Simulation summary

rucklidgeite (PbBi₂Te₄) (R-3m, no. 166)
functional: r2SCAN+rVV10
density: 7.75 g cm⁻³
energy above the convex hull of competing phases: -2 meV/atom
cohesion energy: 2.91 eV atom⁻¹
experiment: density 7.92 g/cm³ (trigonal)

AgTiF₆ (P-1, no. 2), transition: Néel
functional: HSE06 fit to orders, Monte Carlo
T_N (HSE06, fit to magnetic configurations): 6 K

PbTi₂O₆ (P-31m, no. 162)
functional: r2SCAN meta-GGA
net magnetization: 0.00 μB per atom

NaSbSe₂ (R-3m, no. 166)
functional: r2SCAN meta-GGA
formation energy: -0.72 eV atom⁻¹

CrB4 (Im-3m), (411) surface, no spin
functional: r2SCAN meta-GGA
specific surface energy: 0.11 J/m²

Cs₂CoF₅ (100) surface (P4/mmm, no. 123)
functional: r2SCAN meta-GGA
specific surface energy: 0.22 J/m²

4H-BaMnO₃
functional: r2SCAN+U
formation energy: -2.53 eV atom⁻¹

Sr₂NCl (R-3m, no. 166)
functional: r2SCAN meta-GGA
formation energy: -1.68 eV atom⁻¹

V₂Cr₂C₃ (Cmcm, no. 63)
functional: r2SCAN meta-GGA
maximum magnetic moment on an individual atom: 1.47 μB

ZnAlSbTe (R3m, no. 160)
functional: r2SCAN+rVV10
cell volume per atom: 28.7 Å^3/atom

ZnAl4As4Se (R3m)
functional: the RPA on the bulk modulus (on r2SCAN's orbitals)
B0 (RPA): 72.3 GPa

MoZn₆ (Fm-3m, no. 225)
functional: r2SCAN meta-GGA
shear elastic modulus: 52 GPa
tensile modulus: 134 GPa

CaV₂O₆ (Pbcn, no. 60)
functional: HSE06 hybrid DFT
cell volume per atom: 11.3 Å^3/atom

CoPtO₂ (R-3m, no. 166)
functional: r2SCAN+rVV10
shear elastic modulus: 119 GPa
tensile modulus: 311 GPa

Li₂SiO₃ (Cmc2₁, no. 36)
functional: r2SCAN meta-GGA
formation energy: -2.73 eV atom⁻¹
experiment: formation enthalpy -390 kcal/mol, or -2.8187 eV/atom (298 K, crystalline, from the elements)

Fe(C₄H₈O₂)Cl₂·2H₂O (P2₁/c, no. 14)
functional: r2SCAN+rVV10
formation energy: -0.65 eV atom⁻¹

Sc₃Fe₈Al (P3m1, no. 156)
functional: r2SCAN with spin-orbit coupling in second variation
μ_orb of the most magnetic atom (r2SCAN): 0.040 μB

Tl₂SnS₃ (Cmcm, no. 63)
functional: r2SCAN meta-GGA
shear elastic modulus: 7 GPa
tensile modulus: 19 GPa

Co₂V₂O₇ (P2₁/c, no. 14)
functional: r2SCAN+U
bulk modulus: 109 GPa

Hf₄O (Cmce, no. 64)
functional: r2SCAN meta-GGA
net magnetization: 0.00 μB per atom

Sr₅Ga₂ (C2/c, no. 15)
functional: r2SCAN meta-GGA
maximum magnetic moment on an individual atom: 0.22 μB
saturation magnetization: 0.00 T
magnitude of the spin polarisation of the Fermi-level density of states: 94 %
energy of the lowest non-ferromagnetic order relative to the ferromagnetic state: 15 meV per magnetic atom

Ca2C3 (C2/m), (001) surface
functional: r2SCAN+rVV10
specific surface energy: 1.01 J/m²

Sm₄AlSe₂ (130) surface (Cmcm, no. 63)
functional: r2SCAN+rVV10
work function φ: 3.23 eV

Hg₃AsBr₃ (P-3m1, no. 164)
functional: r2SCAN+rVV10
bulk modulus: 39 GPa

RuTaO4 (I41md), (310) surface
functional: r2SCAN meta-GGA
specific surface energy: 1.56 J/m²

Ag₆Al₅ (401) surface (Cm, no. 8)
functional: r2SCAN meta-GGA
specific surface energy: 0.78 J/m²

ZrTi2 (P6/mmm), (11-20) surface
functional: r2SCAN meta-GGA
specific surface energy: 1.93 J/m²

SnNbS₂ (P6₃/mmc, no. 194)
functional: r2SCAN meta-GGA
calculated band gap Eg: 0.00 eV

AgMg₂InTe₄ (I-42m, no. 121)
functional: AFQMC on cohesion (with the RPA's size correction)
AFQMC cohesive energy: 2.97 eV atom⁻¹
proportion of the cohesion energy arising from correlation effects: 40.1 %

Th₂AlSi₂ (Immm, no. 71)
functional: r2SCAN meta-GGA
formation energy: -0.66 eV atom⁻¹

WSi (P4/nmm, no. 129)
functional: r2SCAN meta-GGA
cell volume per atom: 14.0 Å^3/atom

LiMgSbO₄ (Imma, no. 74), no spin
functional: r2SCAN+rVV10
density: 4.60 g cm⁻³
cohesion energy: 4.71 eV atom⁻¹